## CaScIn$_{6}$ (space group P4/mmm, #123), neutral interstitial Ca, supercell of 32 atoms
r2SCAN results
density of states within about 0.4 eV of the Fermi level: 0.458 states/eV per atom